First-principles data

Formula  System  Method  Remark  Arrhenius activation energy of the reaction from the adsorbed state at 250 °C [eV]  log10(k/s⁻¹) from the adsorbed state at 250 °C  log k<sub>b</sub> (base 10, backward reaction, s⁻¹) at 250 °C  log10(r<sub>fwd</sub> / s⁻¹) per site at 250 °C, reverse reaction neglected
clean W(110) surface  reaction HfCl4 → HfCl3* + Cl* at a full inhibitor layer of N,N-dimethylaniline (bound by PhNMe2 → C8H10N* + ½ H2; 2.0 per nm²), less one molecule per cell,, 1.48 nm² cell, gas at 10 Pa  transition-state theory on rev-vdW-DF2//r2SCAN+rVV10  not checked against measurements; from a constrained structure, not a true saddle; with estimated vibrations  0.28  10.4  12.7  4.1